First-principles data

crystal	space group	case	functional	DOS near E_F (about ±0.4 eV) [states/eV per atom]	spin polarisation of the electronic states near the Fermi level [%]	total spin moment m_s of the cell [Bohr magnetons]	largest local spin magnetic moment μ_spin [Bohr magnetons]
MnCoCTe	Pmn2₁, no. 31	As-for-C substitution (As_C), 1 out of 8	GGA-PBEsol	0.679	-9.73	16.19	2.315